Simulation summary

| Compound | System | Method | Remark | Result |
|---|---|---|---|---|
| melt-quenched amorphous InGaZnO4 (quench rate 270 K/ps) | O atom (bonded to 1 In, 1 Ga and 2 Zn; 3.63 Å from the defect) at an O vacancy holding two H (charge +2; as one H on metal and a hydroxyl; the missing O was bonded to 2 In and 1 Ga; nearest metals Ga at 1.8 Å, In at 2.4 Å, Zn at 2.9 Å, In at 3.0 Å and In at 3.7 Å) | DFT-r2SCAN | such values missed their lab check; a learned potential made the glass | ¹⁷O quadrupole coupling constant (C_Q) -2.93 MHz; EFG asymmetry parameter η 0.37 |
| amorphous 1:1:4 indium-gallium-zinc oxide | O atom (bonded to 1 In and 2 Zn; 3.59 Å from the defect) at interstitial H (charge +1; as a hydroxyl; nearest metals Ga at 2.4 Å, Zn at 2.6 Å, In at 2.6 Å, Ga at 3.1 Å and Ga at 3.5 Å) | DFT-r2SCAN | such values missed their lab check; a learned potential made the glass | ¹⁷O quadrupole coupling constant (C_Q) 4.48 MHz; EFG asymmetry parameter η 0.83 |
| amorphous 4:2:3 indium-gallium-zinc oxide | O atom (bonded to 4 In at 2.10 to 2.32 Å), defect-free, quenched sample 1 | r2SCAN with semicore states | such values missed their lab check; a learned potential made the glass; the sign means little, as η is near 1 | ¹⁷O quadrupole coupling constant (C_Q) -1.95 MHz |
| amorphous In-Zn-O with In:Zn = 1:3 | O atom (bonded to 4 Zn at 1.91 to 2.08 Å), defect-free, quenched sample 3 | HSE06 on r2SCAN geometries | such values missed their lab check; a learned potential made the glass | ¹⁷O quadrupole coupling constant (C_Q) -1.87 MHz |
| amorphous Ga2O3 | O atom (bonded to 3 Ga; 2.69 Å from the defect) at interstitial H (charge -1; as a hydroxyl; nearest metals Ga at 2.4 Å, Ga at 2.4 Å, Ga at 2.8 Å, Ga at 3.0 Å and Ga at 3.3 Å) | DFT-r2SCAN | such values missed their lab check; a learned potential made the glass; metals trap two of the electrons, and in HSE06 such forms are almost never as stable as charge +1; includes a lasting rearrangement of the glass | ¹⁷O quadrupole coupling constant (C_Q) 5.72 MHz; EFG asymmetry parameter η 0.45 |
| amorphous 1:3:2 indium-gallium-zinc oxide | O atom (bonded to 1 Ga and 2 Zn at 1.83 to 1.95 Å), defect-free, quenched sample 5 | DFT-r2SCAN | such values missed their lab check; a learned potential made the glass | ¹⁷O quadrupole coupling constant (C_Q) 5.27 MHz; EFG asymmetry parameter η 0.47 |
| amorphous 2:2:1 indium-gallium-zinc oxide | O atom (bonded to 3 In and 1 Zn; 3.09 Å from the defect) at interstitial H (charge +1; as a hydroxyl; nearest metals Ga at 2.3 Å, Ga at 2.4 Å, Ga at 2.6 Å, Zn at 2.7 Å and In at 2.7 Å) | LAK on r2SCAN geometries | such values missed their lab check; a learned potential made the glass | ¹⁷O quadrupole coupling constant (C_Q) 1.34 MHz |
| amorphous 2:1:1 indium-gallium-zinc oxide | O atom (bonded to 3 In; 3.04 Å from the defect) at an O vacancy (charge 0; the missing O was bonded to 3 In; nearest metals In at 1.7 Å, In at 1.9 Å, In at 2.3 Å, In at 3.1 Å and Ga at 3.3 Å) | HSE06 on r2SCAN geometries | such values missed their lab check; a learned potential made the glass | ¹⁷O quadrupole coupling constant (C_Q) 4.02 MHz |
| amorphous In-Ga-Zn oxide (In:Ga:Zn = 4:1:1) | O atom (bonded to 3 In and 1 Zn; 3.40 Å from the defect) at an O vacancy (charge 0; the missing O was bonded to 3 In and 1 Zn; nearest metals In at 1.7 Å, In at 2.1 Å, Zn at 2.3 Å, In at 2.4 Å and Zn at 3.3 Å) | LAK on r2SCAN geometries | such values missed their lab check; a learned potential made the glass; it may ionize in a larger cell | ¹⁷O quadrupole coupling constant (C_Q) 1.66 MHz |
| amorphous Ga-Zn-O with Ga:Zn = 2:1 | O atom (bonded to 3 Ga; 2.22 Å from the defect) at an O vacancy (charge 0; the missing O was bonded to 3 Ga; nearest metals Ga at 1.4 Å, Ga at 1.6 Å, Ga at 2.3 Å, Zn at 3.2 Å and Ga at 3.3 Å) | HSE06 on r2SCAN geometries | such values missed their lab check; a learned potential made the glass | ¹⁷O quadrupole coupling constant (C_Q) 6.10 MHz |
| amorphous In-Ga-Zn oxide (In:Ga:Zn = 2:1:2) | O atom (bonded to 2 In, 1 Ga and 1 Zn at 1.88 to 2.23 Å), defect-free, quenched sample 1 | DFT-r2SCAN | such values missed their lab check; a learned potential made the glass; the sign means little, as η is near 1 | ¹⁷O quadrupole coupling constant (C_Q) 2.96 MHz; EFG asymmetry parameter η 0.99 |
| amorphous In-Ga oxide (In:Ga = 1:1) | O atom (bonded to 3 In and 1 Ga; 2.65 Å from the defect) at interstitial H (charge +1; as a hydroxyl; nearest metals In at 2.7 Å, In at 2.7 Å, Ga at 2.8 Å, In at 2.8 Å and In at 2.9 Å) | DFT-r2SCAN | such values missed their lab check; a learned potential made the glass; includes a lasting rearrangement of the glass | ¹⁷O quadrupole coupling constant (C_Q) -2.13 MHz; EFG asymmetry parameter η 0.72 |
| amorphous 5:1:3 indium-gallium-zinc oxide | O atom (bonded to 2 In and 2 Zn; 3.68 Å from the defect) at interstitial H (charge +1; as a hydroxyl; nearest metals Zn at 2.4 Å, In at 2.6 Å, Ga at 2.6 Å, In at 2.8 Å and In at 3.1 Å) | DFT-r2SCAN | such values missed their lab check; a learned potential made the glass; the sign means little, as η is near 1 | ¹⁷O quadrupole coupling constant (C_Q) 1.74 MHz; EFG asymmetry parameter η 0.99 |
| amorphous 3:1:2 indium-gallium-zinc oxide | O atom (bonded to 3 In; 2.80 Å from the defect) at an O vacancy (charge 0; the missing O was bonded to 1 In, 1 Ga and 2 Zn; nearest metals Ga at 1.8 Å, Zn at 1.9 Å, Zn at 2.4 Å, In at 2.5 Å and In at 3.4 Å) | LAK on r2SCAN geometries | such values missed their lab check; a learned potential made the glass | ¹⁷O quadrupole coupling constant (C_Q) -4.63 MHz |
| amorphous In-Zn oxide (In:Zn = 1:5) | O atom (bonded to 1 In and 3 Zn; to 2 In and 3 Zn without the defect; 3.09 Å from the defect) at an O vacancy (charge 0; the missing O was bonded to 3 In; nearest metals In at 1.8 Å, In at 1.9 Å, In at 2.3 Å, Zn at 3.1 Å and Zn at 3.2 Å) | HSE06 on r2SCAN geometries | such values missed their lab check; a learned potential made the glass | ¹⁷O quadrupole coupling constant (C_Q) 4.03 MHz |
| amorphous 1:1:2 indium-gallium-zinc oxide | O atom (bonded to 4 Zn at 1.94 to 2.01 Å), defect-free, quenched sample 3 | DFT-r2SCAN | such values missed their lab check; a learned potential made the glass; the sign means little, as η is near 1 | ¹⁷O quadrupole coupling constant (C_Q) -1.75 MHz; EFG asymmetry parameter η 0.96 |